hydroxylated α-cristobalite SiO2(101) (single silanols, 4.9 OH/nm²), C atom (in C4H9AlO; bonded to O and 2 C) of the adsorbed product of the step O-AlMe(OiPr)* + H → O-AlMe(OCMe2)* + H2 (earlier: AlMe2(OiPr) monomer binds at O-H and loses Me as CH4), adsorbed at an areal density of 0.61/nm² | PBEsol ΔSCF on r2SCAN+rVV10 geometries (remark: its lab check passed, but had no case like this; the product may have lower forms; about the mean of a spin-split line) | core-level C 1s binding energy (from the vacuum level of the adsorbate-free surface, calibrated to one measured line) 291.33 eV
Si(100)-(2×1), with one OH and one H on each dimer, and every OH on the same side of the row, C atom (in C12H33HfN4; bonded to 2 H, N and C; C-N 1.48 Å, C-C 1.51 Å) of reacted Hf(NEtMe)4 (turned into C12H33HfN4 (with H from the slab, on O)), coverage 0.42 per nm² | r2SCAN ΔSCF on r2SCAN+rVV10 geometries (remark: its lab check passed, but had no case like this; other products may be lower) | core-level C 1s binding energy (from the vacuum level of the adsorbate-free surface, calibrated to one measured line) 290.63 eV
hydroxylated monoclinic HfO2(-111), with 2.3 terminal OH and 2.3 bridging OH per nm², C atom (in C13H17HfO; bonded to 3 C and Hf; one of 2 alike) of the adsorbed product of the step O-H* + Hf(MeCp)2Me(OMe) → O-Hf(MeCp)2(OMe)* + CH4, coverage 0.76 per nm² | HSE06 ΔSCF on r2SCAN+rVV10 geometries (remark: its lab check passed, but had no case like this; the product may have lower forms) | core-level C 1s binding energy (from the vacuum level of the adsorbate-free surface, calibrated to one measured line) 290.03 eV
Ru(0001) with a quarter monolayer of atomic oxygen adsorbed at hcp hollows in a (2×2) arrangement, C atom (bonded to 3 H and Si; one of 3 alike) of intact adsorbed SiMe3Cl, adsorbed at an areal density of 0.99/nm² | r2SCAN ΔSCF on r2SCAN+rVV10 geometries (remark: its lab check passed, but had no case like this; at best metastable, as a reacted form is lower; the hole is probably overscreened in this small cell) | core-level C 1s binding energy (from the Fermi level, calibrated to one measured line) 284.39 eV
hydroxylated α-Al2O3(0001), with 15.3 bridging OH per nm², C atom (in C7H9Ru; bonded to 3 H and C) of the adsorbed product of the step O-H* + Ru(EtCp)2 → O-Ru(EtCp)* + EtCpH, coverage 0.73 per nm² | PBEsol ΔSCF on r2SCAN+rVV10 geometries (remark: its lab check passed, but had no case like this; the product may have lower forms) | core-level C 1s binding energy (from the vacuum level of the adsorbate-free surface, calibrated to one measured line) 289.20 eV